Computed values

r2SCAN predicts that Ca2Rh3Si [R-3m] has a zz component of the Ca electric-field-gradient tensor in its principal axis system of 0.71 ×10²¹ V/m², a (V_xx − V_yy)/V_zz at the Ca site of 0.00, an absolute value of the nuclear quadrupole coupling constant of calcium of 0.704 MHz, a highest Ca NQR frequency of 0.151 MHz, a zz component of the Rh electric-field-gradient tensor in its principal axis system of -9.83 ×10²¹ V/m² and a (V_xx − V_yy)/V_zz at the Rh site of 0.46.